Calculated properties

[ωB97X-D3(BJ)] gaseous Sn(Me-amd)2⁻, doublet, rearranged, anion of: bis(N,N'-dimethylacetamidinato)tin (remark: the ion is at best metastable): net Hirshfeld charge on the Sn atom = 0.04 e, Hirshfeld spin on Sn = 0.76